First-principles data

## La3Cu [Imm2], (100) surface, 3.6 Å film
r²SCAN results
N(E) within ~0.2 eV of E_F: 1.305 states/eV per atom